DFT results

the reaction MoO2Br2* → MoOBr2* + O* on Mo(321) precovered with 7.2 CH3 per nm², 1.11 nm² cell by r2SCAN+rVV10//rev-vdW-DF2 (remark: the same calculation in rev-vdW-DF2 missed its lab check on clean surfaces' barriers; the layer rearranges into a higher form than its reference, and a lower one may exist; the barrier may be too high, as the path starts above the reactants' lowest state; the search may have missed a lower arrangement of the layer) → intrinsic activation energy of the surface step, from the adsorbed reactant 0.94 eV
reaction Rh(acac)(cod)* → Rh(cod)* + acac* on Rh(111) precovered with 5.7 CO per nm², 1.57 nm² cell, acac: acetylacetonate, cod: 1,5-cyclooctadiene by RPBE//rev-vdW-DF2 (remark: DFT didn't follow the whole path; the reactant is unbound in this method, so this means little) → intrinsic activation energy of the surface step, from the adsorbed reactant 0.15 eV